## K2ScInO4 (P-3m1), 1 + 1 superlattice
LDA (VWN) results
hole mass (harmonic mean over directions): 1.179 m_e